First-principles data

1. VCl2 in C2/m, No. 12, [010], [001] shear strain component = +3%: PBEsol+DMFT maximum long-time d-shell magnetic moment in the paramagnetic phase 2.964 Bohr magnetons, maximum instantaneous local moment of a d shell 3.044 Bohr magnetons
2. T′-CuLa2O4 in I4/mmm, No. 139, ε_biax = +1% in the (110) plane: PBEsol+DMFT (remark: doubtful: the run may have ended in a false, metastable or unconverged electronic or spin state) maximum long-time d-shell magnetic moment in the paramagnetic phase 0.143 Bohr magnetons, maximum instantaneous local moment of a d shell 0.720 Bohr magnetons, ratio of the quasiparticle effective mass to the band mass 1.406
3. Ni2Zr2Y in I4/mmm, No. 139, using the YTa2Ni2 cell parameters: PBEsol+DMFT maximum long-time d-shell magnetic moment in the paramagnetic phase 0.067 Bohr magnetons, maximum instantaneous local moment of a d shell 1.042 Bohr magnetons, ratio of the quasiparticle effective mass to the band mass 1.081
4. MoYO4 in C2/c, No. 15: PBEsol+DMFT maximum long-time d-shell magnetic moment in the paramagnetic phase 0.861 Bohr magnetons, maximum instantaneous local moment of a d shell 1.638 Bohr magnetons, ratio of the quasiparticle effective mass to the band mass 3.229
5. In3Nb2HfTi6 in Cmmm, No. 65: PBEsol+DMFT maximum long-time d-shell magnetic moment in the paramagnetic phase 0.196 Bohr magnetons, maximum instantaneous local moment of a d shell 1.739 Bohr magnetons, ratio of the quasiparticle effective mass to the band mass 1.160
6. CsCl-type AlRu: PBEsol+DMFT maximum long-time d-shell magnetic moment in the paramagnetic phase 0.137 Bohr magnetons, maximum instantaneous local moment of a d shell 1.410 Bohr magnetons, ratio of the quasiparticle effective mass to the band mass 1.211
7. TiWSi4 in F222: PBEsol+DMFT maximum long-time d-shell magnetic moment in the paramagnetic phase 0.080 Bohr magnetons, maximum instantaneous local moment of a d shell 1.635 Bohr magnetons, ratio of the quasiparticle effective mass to the band mass 1.059
8. 1T-NbTe2 in P-3m1: PBEsol+DMFT maximum long-time d-shell magnetic moment in the paramagnetic phase 0.230 Bohr magnetons, maximum instantaneous local moment of a d shell 1.774 Bohr magnetons, ratio of the quasiparticle effective mass to the band mass 1.149
9. PtNiCa2N in P4/mmm, No. 123: PBEsol+DMFT maximum long-time d-shell magnetic moment in the paramagnetic phase 0.162 Bohr magnetons, maximum instantaneous local moment of a d shell 0.967 Bohr magnetons, ratio of the quasiparticle effective mass to the band mass 1.321
10. Ti3C2Ta in P6_3/mmc, No. 194: PBEsol+DMFT maximum long-time d-shell magnetic moment in the paramagnetic phase 0.089 Bohr magnetons, maximum instantaneous local moment of a d shell 1.534 Bohr magnetons, ratio of the quasiparticle effective mass to the band mass 1.065
11. WNb in Cmmm, No. 65: PBEsol+DMFT maximum long-time d-shell magnetic moment in the paramagnetic phase 0.000 Bohr magnetons, maximum instantaneous local moment of a d shell 1.710 Bohr magnetons, ratio of the quasiparticle effective mass to the band mass 1.045
12. HfTiTaPd in P4mm: PBEsol+DMFT maximum long-time d-shell magnetic moment in the paramagnetic phase 0.142 Bohr magnetons, maximum instantaneous local moment of a d shell 1.635 Bohr magnetons, ratio of the quasiparticle effective mass to the band mass 1.075
13. Ti2GeSi2 in Immm, No. 71, using the Ti2PtSi2 cell parameters: PBEsol+DMFT maximum long-time d-shell magnetic moment in the paramagnetic phase 0.137 Bohr magnetons, maximum instantaneous local moment of a d shell 1.654 Bohr magnetons, ratio of the quasiparticle effective mass to the band mass 1.161
14. FeB in Cmcm, No. 63, ε_biax = +2.4% in the (001) plane: PBEsol+DMFT maximum long-time d-shell magnetic moment in the paramagnetic phase 1.083 Bohr magnetons, maximum instantaneous local moment of a d shell 1.980 Bohr magnetons, ratio of the quasiparticle effective mass to the band mass 2.936
15. Cu2RhSc in I4/mmm, No. 139: PBEsol+DMFT maximum long-time d-shell magnetic moment in the paramagnetic phase 0.037 Bohr magnetons, maximum instantaneous local moment of a d shell 1.117 Bohr magnetons, ratio of the quasiparticle effective mass to the band mass 1.026
16. Zr2Fe2Al in C2/m: PBEsol+DMFT maximum long-time d-shell magnetic moment in the paramagnetic phase 0.359 Bohr magnetons, maximum instantaneous local moment of a d shell 1.810 Bohr magnetons, ratio of the quasiparticle effective mass to the band mass 1.308